Mo(110) with one threefold-site O atom per two top-layer Mo atoms (2×1 periodicity), surface Mo atom (bonded to O and 10 Mo, and to S of the adsorbate; 1.1 Å below the adsorbate-free surface's top heavy atom) beside reacted HexSH (split into C6H13S (on Mo) and H (on Mo)), θ = 0.89 nm⁻² by RPBE ΔSCF on r²SCAN+rVV10 geometries (remark: its lab check passed, but had no case like this; other products may be lower) -> Mo 3d5/2 core-level binding energy (CLBE, Fermi-level reference, aligned to one measured peak) 228.07 eV, Mo 3d5/2 chemical shift referenced to the substrate's own Mo 3d5/2 line 0.17 eV